Computed values

FeRh2Pt (I-4m2), (100) surface, 7.6 Å film / vdW-DF2 / work function 5.3 eV